Calculated properties

Rb3Pd2F7 [I4/mmm] | r2SCAN | nearest neighbours (Pd–F) 2.15 Å | nearest neighbours (Rb–F) 2.76 Å
RbMnThS4 [P-1] | r2SCAN+rVV10 | volume 25.9 Å³/atom
La3As2O7Br [P42/mnm] | r2SCAN | electron density of states mass 1.0 m_e | effective density of conduction states at 300 K 2.5e+19 per cm³ | distance to the next conduction band 0.23 eV | hole mass 1.3 m_e | hole density of states mass 1.5 m_e | effective density of valence states at 300 K 4.7e+19 per cm³
Rb2NaPuCl6 [P21/c] | r2SCAN+rVV10 | formation energy -2.38 eV/atom
Ca2PtZn [P21/m] | r2SCAN | elastic constant (C11) 77.5 GPa | elastic constant (C12) 39.7 GPa | elastic constant (C13) 30.9 GPa | elastic constant (C22) 84.0 GPa | elastic constant (C23) 38.1 GPa | elastic constant (C33) 68.1 GPa
Pu2Ir5B4 [Fmmm] | r2SCAN | mean Bader basin volume (Pu) 18.9 Å³ | mean Bader basin volume (Ir) 17.2 Å³ | mean Bader basin volume (B) 7.5 Å³
NaSn2VCl8 [P2/m] | r2SCAN+U+rVV10 | electron mass (along c) 2.3 m_e
Co3Mn3V2O16 [P1] | r2SCAN+U | other spins edge below the valence band top 0.13 eV | other spins edge above the conduction band bottom 0.05 eV